Formula	Space group	Case	Method	Remark	Result
diamond cubic Si	Fd-3m	interstitial Ge, in its lowest form at each charge	r²SCAN	-	diagonal component of the isotropic elastic dipole tensor, P11 = P22 = P33 (charge state +2, EF at VBM, positive for lattice expansion) 9.8 eV
3C-SiC	No. 216	S_C defect, ground-state configuration in each charge state	HSE	not checked against measurements	diagonal component of the isotropic elastic dipole tensor, P11 = P22 = P33 (charge state +2, EF at VBM, positive for lattice expansion) 13.7 eV
CsCl-type RuAl	-	Hf_Al defect	GGA-PBEsol	not checked against measurements	principal value of the isotropic elastic dipole tensor, P (positive = expansive) 10.0 eV
zinc-blende GaAs	F-43m	Mn on Ga's site, in its lowest form at each charge	r²SCAN	-	diagonal component of the isotropic elastic dipole tensor, P11 = P22 = P33 (charge state -1, EF at VBM, positive for lattice expansion) 1.5 eV
B2 NiAl	No. 221	Ga_Al defect	GGA-PBEsol	not checked against measurements	principal value of the isotropic elastic dipole tensor, P (positive = expansive) 0.2 eV
face-centered cubic Ag	-	Rh_Ag defect	GGA-PBEsol	this method missed its lab check	principal value of the isotropic elastic dipole tensor, P (positive = expansive) -2.8 eV
rock-salt TiN	-	S_N defect	RPBE	not checked against measurements	principal value of the isotropic elastic dipole tensor, P (positive = expansive) 19.1 eV
fluorite-type CoSi2	Fm-3m	In on Si's site	GGA-PBEsol	not checked against measurements	principal value of the isotropic elastic dipole tensor, P (positive = expansive) 12.3 eV